Calculated properties

a-HfLaOx (Hf:La = 90:10) by r2SCAN+rVV10 (remark: a learned potential made the glass) -> minimum thermal conductivity κ_min at 300 K from the Cahill model 0.88 W/(m K), Cahill-Pohl minimum thermal conductivity at high temperature 0.97 W/(m K), longitudinal sound speed c_L 4.68 km/s, S-wave velocity 2.40 km/s
amorphous Si70N30 at 2.607 g/cm³ by r2SCAN+rVV10 (remark: a learned potential made the glass) -> minimum thermal conductivity κ_min at 300 K from the Cahill model 1.3 W/(m K), Cahill-Pohl minimum thermal conductivity at high temperature 1.7 W/(m K), longitudinal sound speed c_L 8.51 km/s, S-wave velocity 4.94 km/s
amorphous zinc indium gallium oxide (Zn0.35In0.33Ga0.32O1.325) by r2SCAN+rVV10 (remark: a learned potential made the glass) -> minimum thermal conductivity κ_min at 300 K from the Cahill model 0.93 W/(m K), Cahill-Pohl minimum thermal conductivity at high temperature 1.0 W/(m K), longitudinal sound speed c_L 4.94 km/s, S-wave velocity 2.57 km/s
a-Ge–Se–S (31 at.% Ge, 19 at.% Se and 50 at.% S) by r2SCAN+rVV10 (remark: a learned potential made the glass; its conductivities tend to be high) -> minimum thermal conductivity κ_min at 300 K from the Cahill model 0.30 W/(m K), Cahill-Pohl minimum thermal conductivity at high temperature 0.30 W/(m K), longitudinal sound speed c_L 2.45 km/s, S-wave velocity 1.38 km/s